When rhombohedral PbNaF3 [R3c] is calculated with DFT (PBEsol), the minimum principal piezoelectric strain coefficient for a field along the polar axis is 5.2 pC/N, the maximum thickness-shear electromechanical coupling coefficient k² is 19.5 %, the largest transverse piezoelectric stress coefficient e31,f of a film clamped in plane is 0.84 C m⁻² and the highest thin-film figure of merit for energy harvesting (e31,f²/ε) is 4.6 GPa.
We ran DFT (r2SCAN) on monoclinic NaRbSiO3 [P2_1] and found that its minimum principal piezoelectric strain coefficient for a field along the polar axis is -5.6 pC/N, its maximum shear piezoelectric coefficient is 17.9 pC/N and its maximum thickness-shear electromechanical coupling coefficient k² is 7.0 %.
When orthorhombic Na2SO4·H2O [Pmn2_1] is calculated with DFT (PBEsol), the minimum principal piezoelectric strain coefficient for a field along the polar axis is -4.3 pC/N, the maximum thickness-shear electromechanical coupling coefficient k² is 3.5 %, the largest transverse piezoelectric stress coefficient e31,f of a film clamped in plane is 0.28 C m⁻² and the highest thin-film figure of merit for energy harvesting (e31,f²/ε) is 1.5 GPa.
We ran DFT (PBEsol) on rhombohedral Na3SBr [R3c] and found that its minimum principal piezoelectric strain coefficient for a field along the polar axis is -4.4 pC/N, its largest transverse piezoelectric stress coefficient e31,f of a film clamped in plane is 0.16 C m⁻² and its highest thin-film figure of merit for energy harvesting (e31,f²/ε) is 0.3 GPa.
When orthorhombic TaSm3O7 [Ama2] is calculated with DFT (PBEsol), the minimum principal piezoelectric strain coefficient for a field along the polar axis is -8.4 pC/N, the maximum thickness-shear electromechanical coupling coefficient k² is 19.1 %, the largest transverse piezoelectric stress coefficient e31,f of a film clamped in plane is 2.34 C m⁻² and the highest thin-film figure of merit for energy harvesting (e31,f²/ε) is 16.3 GPa.
We ran DFT (r2SCAN) on Na2GeS3 [Cmc21] and found that its minimum principal piezoelectric strain coefficient for a field along the polar axis is -4.7 pC/N, its maximum thickness-shear electromechanical coupling coefficient k² is 3.6 %, its largest transverse piezoelectric stress coefficient e31,f of a film clamped in plane is 0.25 C m⁻² and its highest thin-film figure of merit for energy harvesting (e31,f²/ε) is 0.8 GPa.